DFT results

According to ωB97X-D3(BJ), the gas-phase ligand exchange Co(acac)2 + SiH2Cl2 → Co(acac)Cl + SiH2ClOC(CH3)(CHC(CH3)(O)) (acac: acetylacetonate) has a reacting Co-O bond length in reactant 1 of 1.95 Å, a Co-O Mayer BO (reacting bond, reactant 1) of 0.97, an atomic charge of Co in the first reactant from Hirshfeld population analysis of 0.43 e, a length of the silicon–chlorine bond that reacts in the second reactant of 2.04 Å, a Mayer bond order of the reacting Si-Cl bond in the second reactant of 1.18 and a Hirshfeld charge of the silicon atom in the second reactant of 0.35 e. According to ωB97X-D3(BJ), the gas-phase protolysis Co(Me-amd)2 + HCOOH → Co(Me-amd)(HCOO) + HMe-amd (HMe-amd: N,N'-dimethylacetamidine, Me-amd: N,N'-dimethylacetamidinate) has a Co-O distance (new bond, first product) of 2.08 Å, a Co–O Mayer bond order in the first product (new bond) of 0.91, a Co Hirshfeld charge (first product) of 0.43 e, a new H–N bond length in the second product of 1.00 Å and a Mayer bond order of the new H-N bond in the second product of 0.97.